Within r²SCAN molecular dynamics, the Si primary knock-on atom (PKA) in Si3N4 (silicon nitride) (β-Si3N4 structure, bonded to 4 N, 182-atom cell at 0 K, kicked about 3° off the line of one of its bonds, away from that neighbour, 68° from pointing at a bonded neighbour, 87° from the c axis, on a line that passes 1.4 Å from the N atom 4.8 Å ahead) (remark: not checked against measurements; from the kinematics of one head-on collision with a free atom) is found to have a minimum hydrogen ion kinetic energy to reach the recoil threshold for any stable defect of 280 eV, a minimum helium ion kinetic energy to reach the recoil threshold for any stable defect of 85.6 eV, a minimum boron ion kinetic energy to reach the recoil threshold for any stable defect of 46.6 eV, a minimum fluorine ion kinetic energy to reach the recoil threshold for any stable defect of 38.8 eV, a minimum argon ion kinetic energy to reach the recoil threshold for any stable defect of 38.6 eV and a minimum arsenic ion kinetic energy to reach the recoil threshold for any stable defect of 47.1 eV.

The Si primary knock-on atom (PKA) in SiO2 (silica) (α-quartz structure, bonded to 4 O, 180-atom cell at 0 K, kicked about 3° off the line of one of its bonds, away from that neighbour, 66° from pointing at a bonded neighbour, 68° from the c axis, on a line that passes 1.4 Å from the Si atom 4.7 Å ahead) was studied in r²SCAN molecular dynamics (remark: this method missed its lab check in oxides; from the kinematics of one head-on collision with a free atom), where its minimum hydrogen ion kinetic energy to reach the recoil threshold for any stable defect equals 280 eV, its minimum helium ion kinetic energy to reach the recoil threshold for any stable defect equals 85.6 eV, its minimum boron ion kinetic energy to reach the recoil threshold for any stable defect equals 46.6 eV, its minimum fluorine ion kinetic energy to reach the recoil threshold for any stable defect equals 38.8 eV, its minimum argon ion kinetic energy to reach the recoil threshold for any stable defect equals 38.6 eV and its minimum arsenic ion kinetic energy to reach the recoil threshold for any stable defect equals 47.1 eV.

Within r²SCAN molecular dynamics, the Al primary knock-on atom (PKA) in hexagonal AlN (aluminum nitride) [P6_3mc] (wurtzite structure, bonded to 4 N, 192-atom cell at 0 K, kicked about 3° off [11-20], 33° from pointing at a bonded neighbour, on a line that passes 0.2 Å from the Al atom 3.1 Å ahead) (remark: not checked against measurements; from the kinematics of one head-on collision with a free atom) is found to have a minimum hydrogen ion kinetic energy to reach the recoil threshold for any stable defect of 425 eV, a minimum helium ion kinetic energy to reach the recoil threshold for any stable defect of 131 eV, a minimum boron ion kinetic energy to reach the recoil threshold for any stable defect of 72.2 eV, a minimum fluorine ion kinetic energy to reach the recoil threshold for any stable defect of 60.8 eV, a minimum argon ion kinetic energy to reach the recoil threshold for any stable defect of 61.3 eV and a minimum arsenic ion kinetic energy to reach the recoil threshold for any stable defect of 75.8 eV.

Within r²SCAN molecular dynamics, the O primary knock-on atom (PKA) in Si2N2O (disilicon dinitride oxide) (sinoite structure, axes c < b < a, bonded to 2 Si, 200-atom cell at 0 K, kicked about 3° off the line of one of its bonds, away from that neighbour, 29° from pointing at a bonded neighbour, 99° from the c axis, on a line that passes 0.5 Å from the N atom 2.7 Å ahead) (remark: this method missed its lab check in oxides; from the kinematics of one head-on collision with a free atom) is found to have a minimum hydrogen ion kinetic energy to reach the recoil threshold for any stable defect of 88.3 eV, a minimum helium ion kinetic energy to reach the recoil threshold for any stable defect of 30.8 eV, a minimum boron ion kinetic energy to reach the recoil threshold for any stable defect of 20.5 eV, a minimum fluorine ion kinetic energy to reach the recoil threshold for any stable defect of 19.8 eV, a minimum argon ion kinetic energy to reach the recoil threshold for any stable defect of 24.1 eV and a minimum arsenic ion kinetic energy to reach the recoil threshold for any stable defect of 34.0 eV.

Within r²SCAN molecular dynamics, a recoiling Si atom in Si [Fd-3m] (bonded to 4 Si, 144-atom cell at 0 K, kicked along [-0.6 1 -0.49], 18° from pointing at a bonded neighbour, on a line that passes 0.7 Å from the Si atom 2.2 Å ahead) (remark: not checked against measurements; may be too low, as the damage wasn't relaxed; from the kinematics of one head-on collision with a free atom) is found to have a minimum hydrogen ion kinetic energy to reach the recoil threshold for any stable defect of 102 eV, a minimum helium ion kinetic energy to reach the recoil threshold for any stable defect of 31.4 eV, a minimum boron ion kinetic energy to reach the recoil threshold for any stable defect of 17.1 eV, a minimum fluorine ion kinetic energy to reach the recoil threshold for any stable defect of 14.2 eV, a minimum argon ion kinetic energy to reach the recoil threshold for any stable defect of 14.1 eV and a minimum arsenic ion kinetic energy to reach the recoil threshold for any stable defect of 17.3 eV.

The Ge primary knock-on atom (PKA) in cubic SiGe [F-43m] (bonded to 4 Si, 144-atom cell at 0 K, kicked about 3° off [111], 68° from pointing at a bonded neighbour, on a line that passes 2.1 Å from the Si atom 4.1 Å ahead) was studied in r²SCAN molecular dynamics (remark: not checked against measurements; from the kinematics of one head-on collision with a free atom), where its minimum hydrogen ion kinetic energy to reach the recoil threshold for any stable defect equals 231 eV, its minimum helium ion kinetic energy to reach the recoil threshold for any stable defect equals 63.1 eV, its minimum boron ion kinetic energy to reach the recoil threshold for any stable defect equals 27.7 eV, its minimum fluorine ion kinetic energy to reach the recoil threshold for any stable defect equals 19.0 eV, its minimum argon ion kinetic energy to reach the recoil threshold for any stable defect equals 13.7 eV and its minimum arsenic ion kinetic energy to reach the recoil threshold for any stable defect equals 12.5 eV.

Within r²SCAN molecular dynamics, the C primary knock-on atom (PKA) in cubic C (carbon) [Fd-3m] (bonded to 4 C, 184-atom cell at 0 K, kicked along [-0.04 -0.73 1], 35° from pointing at a bonded neighbour, on a line that passes 0.4 Å from the C atom 2.5 Å ahead) (remark: not checked against measurements; from the kinematics of one head-on collision with a free atom) is found to have a minimum hydrogen ion kinetic energy to reach the recoil threshold for any stable defect of 91.0 eV, a minimum helium ion kinetic energy to reach the recoil threshold for any stable defect of 34.7 eV, a minimum boron ion kinetic energy to reach the recoil threshold for any stable defect of 26.1 eV, a minimum fluorine ion kinetic energy to reach the recoil threshold for any stable defect of 27.4 eV, a minimum argon ion kinetic energy to reach the recoil threshold for any stable defect of 36.6 eV and a minimum arsenic ion kinetic energy to reach the recoil threshold for any stable defect of 54.6 eV.

A recoiling Si atom in SiC [P63mc] (4H polytype, on one of the polytype's inequivalent sites, bonded to 4 C, 192-atom cell at 0 K, kicked about 3° off the line of one of its bonds, away from that neighbour, 69° from pointing at a bonded neighbour, 69° from the c axis, on a line that passes 1.6 Å from the C atom 3.2 Å ahead) was studied in r²SCAN molecular dynamics (remark: not checked against measurements; from the kinematics of one head-on collision with a free atom), where its minimum hydrogen ion kinetic energy to reach the recoil threshold for any stable defect equals 177 eV, its minimum helium ion kinetic energy to reach the recoil threshold for any stable defect equals 54.3 eV, its minimum boron ion kinetic energy to reach the recoil threshold for any stable defect equals 29.5 eV, its minimum fluorine ion kinetic energy to reach the recoil threshold for any stable defect equals 24.6 eV, its minimum argon ion kinetic energy to reach the recoil threshold for any stable defect equals 24.4 eV and its minimum arsenic ion kinetic energy to reach the recoil threshold for any stable defect equals 29.9 eV.

A recoiling O atom in HfO2 (monoclinic baddeleyite structure, axes a < b < c, β = 99°, bonded to 3 Hf, 192-atom cell at 0 K, kicked along [0.79 -1 0.68], 33° from pointing at a bonded neighbour, on a line that passes 1.0 Å from the O atom 2.6 Å ahead) was studied in r²SCAN molecular dynamics (remark: this method missed its lab check in oxides; from the kinematics of one head-on collision with a free atom), where its minimum hydrogen ion kinetic energy to reach the recoil threshold for any stable defect equals 127 eV, its minimum helium ion kinetic energy to reach the recoil threshold for any stable defect equals 44.4 eV, its minimum boron ion kinetic energy to reach the recoil threshold for any stable defect equals 29.5 eV, its minimum fluorine ion kinetic energy to reach the recoil threshold for any stable defect equals 28.6 eV, its minimum argon ion kinetic energy to reach the recoil threshold for any stable defect equals 34.8 eV and its minimum arsenic ion kinetic energy to reach the recoil threshold for any stable defect equals 49.0 eV.

The Al primary knock-on atom (PKA) in Al2O3 (alumina) (corundum structure, bonded to 6 O, 190-atom cell at 0 K, kicked about 3° off [11-20], 29° from pointing at a bonded neighbour, on a line that passes 0.2 Å from the Al atom 4.8 Å ahead) was studied in r²SCAN molecular dynamics (remark: this method missed its lab check in oxides; from the kinematics of one head-on collision with a free atom), where its minimum hydrogen ion kinetic energy to reach the recoil threshold for any stable defect equals 295 eV, its minimum helium ion kinetic energy to reach the recoil threshold for any stable defect equals 91.1 eV, its minimum boron ion kinetic energy to reach the recoil threshold for any stable defect equals 50.2 eV, its minimum fluorine ion kinetic energy to reach the recoil threshold for any stable defect equals 42.3 eV, its minimum argon ion kinetic energy to reach the recoil threshold for any stable defect equals 42.6 eV and its minimum arsenic ion kinetic energy to reach the recoil threshold for any stable defect equals 52.7 eV.

The S primary knock-on atom (PKA) in MoS2 (molybdenum disulfide) (2H polytype, bonded to 3 Mo, 150-atom cell at 0 K, at r2SCAN+rVV10's lattice, kicked about 3° off [000-1], 128° from pointing at a bonded neighbour, on a line that passes 0.2 Å from the Mo atom 4.7 Å ahead) was studied in r²SCAN molecular dynamics (remark: not checked against measurements; from the kinematics of one head-on collision with a free atom), where its minimum hydrogen ion kinetic energy to reach the recoil threshold for any stable defect equals 67.1 eV, its minimum helium ion kinetic energy to reach the recoil threshold for any stable defect equals 20.1 eV, its minimum boron ion kinetic energy to reach the recoil threshold for any stable defect equals 10.5 eV, its minimum fluorine ion kinetic energy to reach the recoil threshold for any stable defect equals 8.49 eV, its minimum argon ion kinetic energy to reach the recoil threshold for any stable defect equals 8.03 eV and its minimum arsenic ion kinetic energy to reach the recoil threshold for any stable defect equals 9.45 eV.